First-principles data

Q: What does DFT-r2SCAN give for K$_{4}$O$_{6}$ (Cc, monoclinic)?
A: The total magnetic moment per atom is 0.1 Bohr magnetons per atom.

Task: estimate the DFT-r2SCAN result for CoSi$_{3}$Y$_{3}$ (C2/m, monoclinic).
Answer: total magnetic moment per atom 0.0 Bohr magnetons per atom

Q: What does DFT-r2SCAN give for CoInPaS$_{3}$ (Cmcm, orthorhombic)?
A: The total magnetic moment per atom is 0.2 Bohr magnetons per atom.

Task: estimate the r²SCAN+U+rVV10 result for FrNaFe2Cl8 (C2/m).
Answer: total magnetic moment per atom 0.0 Bohr magnetons per atom

Q: What does DFT-r2SCAN give for Sc$_{7}$Y (Immm, orthorhombic)?
A: The total magnetic moment per atom is 0.0 Bohr magnetons per atom.

Q: What does DFT-r2SCAN give for AlBa$_{5}$ (P4/mmm, tetragonal)?
A: The total magnetic moment per atom is 0.0 Bohr magnetons per atom.

Q: What does DFT-r2SCAN give for GdIrO$_{6}$Rb$_{2}$ (Fm$\bar{3}$m, cubic)?
A: The total magnetic moment per atom is 0.0 Bohr magnetons per atom.

Task: estimate the DFT-r2SCAN result for Au$_{2}$CoLa$_{5}$ (Pbam, orthorhombic).
Answer: total magnetic moment per atom 0.0 Bohr magnetons per atom

Task: estimate the DFT-r2SCAN result for AlBV (Cmcm, orthorhombic).
Answer: total magnetic moment per atom 0.1 Bohr magnetons per atom

Task: estimate the DFT-r2SCAN result for CrGaV$_{6}$ (Amm2, orthorhombic).
Answer: total magnetic moment per atom 0.0 Bohr magnetons per atom

Task: estimate the r²SCAN+U result for Cl$_{2}$CuO$_{2}$Sr$_{2}$ (I4/mmm, tetragonal).
Answer: total magnetic moment per atom 0.0 Bohr magnetons per atom

Q: What does DFT-r2SCAN give for Ba4CaMg (P4/mmm)?
A: The total magnetic moment per atom is 0.0 Bohr magnetons per atom.

Task: estimate the DFT-r2SCAN result for Co$_{3}$Hf$_{2}$Zn (R$\bar{3}$m, rhombohedral).
Answer: total magnetic moment per atom 0.6 Bohr magnetons per atom

Q: What does r²SCAN+U+rVV10 give for NiCo5O12 (P-1)?
A: The total magnetic moment per atom is 0.0 Bohr magnetons per atom.

Q: What does DFT-r2SCAN give for FeLa$_{3}$Sr (Pm$\bar{3}$m, cubic)?
A: The total magnetic moment per atom is 0.0 Bohr magnetons per atom.

Task: estimate the r²SCAN+rVV10 result for K2CePaSe4 (P2/m).
Answer: total magnetic moment per atom 0.4 Bohr magnetons per atom

Q: What does DFT-r2SCAN give for MnPd$_{6}$Rh (C2/m, monoclinic)?
A: The total magnetic moment per atom is 0.3 Bohr magnetons per atom.

Task: estimate the DFT-r2SCAN result for HfPt$_{6}$Ti$_{5}$ (Cmmm, orthorhombic).
Answer: total magnetic moment per atom 0.0 Bohr magnetons per atom

Task: estimate the r²SCAN+rVV10 result for Rb3IrO2 (Pnnm).
Answer: total magnetic moment per atom 0.0 Bohr magnetons per atom

Q: What does r²SCAN+U give for CsF$_{6}$NpTl (P312, trigonal)?
A: The total magnetic moment per atom is 0.3 Bohr magnetons per atom.

Q: What does DFT-r2SCAN give for Cr$_{3}$Mg$_{2}$S$_{8}$Sc (R$\bar{3}$m, rhombohedral)?
A: The total magnetic moment per atom is 0.0 Bohr magnetons per atom.

Task: estimate the DFT-r2SCAN result for MgMn$_{4}$S$_{6}$ (P$\bar{1}$, triclinic).
Answer: total magnetic moment per atom 0.0 Bohr magnetons per atom

Task: estimate the r²SCAN+U+rVV10 result for CrF$_{6}$In (C2/m, monoclinic).
Answer: total magnetic moment per atom 0.4 Bohr magnetons per atom

Task: estimate the r²SCAN+U result for Ni$_{2}$O$_{8}$Pt$_{3}$ (C2/m, monoclinic).
Answer: total magnetic moment per atom 0.0 Bohr magnetons per atom